DFT results

[r2SCAN] tetragonal NdPt2Ge2 (space group P4/nmm, No. 129): hyperbolic bandwidth = 0.00 eV, ⟨ε_2^inter⟩ (800–2500 nm) = 33
[r2SCAN] YZrAg6 (space group Pmm2): hyperbolic bandwidth = 0.00 eV, ⟨ε_2^inter⟩ (800–2500 nm) = 35